First-principles data

* VTa4NbC6 (P3m1): HSE12s calculated band gap E_g 0.00 eV
* wurtzite zinc(II) selenide (No. 186), +5.4% shear strain between [11-20] and [1-100]: PBEsol on HSE06 bands with spin–orbit coupling mean mobility of electrons over crystal directions at room temperature 741.6 cm2/V·s, orientation-averaged mobility of holes at room temperature 84.56 cm2/V·s; vs measured: unstrained ZnSe (F-43m): electron mobility = 540 cm²/(V s) (300 K, drift mobility, purest material); unstrained ZnSe (phase not stated): hole mobility = 28 cm²/(V s) (300 K, zincblende and wurtzite not distinguished)
* SrMgAu2Ga2 (No. 164): r²SCAN cell parameter a 4.466 Å, cell length c 7.434 Å, ρ_calc 8.345 g/cc, mean nearest-neighbour (NN) spacing 2.777 Å
* LiHfIrSn (No. 216): HSE calculated direct band gap 2.916 eV
* ordered GaP0.4As0.6 (No. 8), at 6 GPa: MACE-MPA-0 (machine-learned potential) average volume per atom 20.9 Å^3/atom
* MoGeSi (No. 189): GGA-PBEsol (remark: without LO-TO splitting) highest-frequency Γ mode without LO–TO splitting 382 1/cm
* Sc2Se2Te (No. 160): HSE calculated band gap E_g 1.05 eV
* TiIr2Zn (No. 123): GGA-PBEsol E_form -0.64 eV/atom
* K2CaCdSb2 (P-4m2): r2SCAN+rVV10 (remark: doubtful) directionally averaged hole effective mass (harmonic mean) 0.380 m_0
* K3RbBeAs2 (No. 160): SevenNet-l3i5+D3(BJ) (machine-learned potential) polycrystalline shear modulus in the Voigt-Reuss-Hill approximation 8.25 GPa, Hill-averaged Young's modulus 21.27 GPa, single-crystal elastic constant C11 31.23 GPa, single-crystal elastic constant C12 12.69 GPa, single-crystal elastic constant C13 7.01 GPa, single-crystal elastic constant C33 35.80 GPa
* La3In2Ge (No. 164): r2SCAN+SOC E_form -0.69 eV/atom
* ordered La3N2Se0.5S0.5 (No. 12): HSE calculated band gap E_g 0.00 eV